First-principles data

DFT (LDA) run on Ni5Te8 [C2/m, no. 12] (remark: doubtful: it includes the strain energy of another functional's geometry) finished: E_f = -0.13 eV/atom
hybrid DFT (HSE06) run on PbCo4Fe8Ge3 [P-43m, no. 215] finished: E_f = -0.01 eV/atom
DFT (r2SCAN) run on Hg3Zn3S2Se4 [P3m1] (remark: without LO-TO splitting) finished: ω_max(Γ) = 315 1/cm
SevenNet-0 (machine-learned potential) run on CsIF6 [R-3m] finished: elastic stiffness c11 = 6.23 GPa, elastic stiffness c12 = 3.73 GPa, elastic stiffness c13 = 1.48 GPa, elastic stiffness c33 = 9.32 GPa, elastic stiffness c44 = -0.34 GPa
WC run on ZnMgGeO4 [Cm, no. 8] (remark: doubtful) finished: harmonic mean of the directional hole effective masses = 1.808 m_0
DFT (r2SCAN) run on RhZnF6 [R-3, no. 148] finished: maximum spin magnetic moment on a single atom = 0.741 μB
SCAN+rVV10 run on C7H7IN2S [P-1, no. 2], at 2 GPa finished: electron effective mass = 2.36 m_0
DFT (r2SCAN) run on ordered HgSn0.5Si0.5P2 [Ama2, no. 40] finished: average volume per atom = 23.4 Å3/atom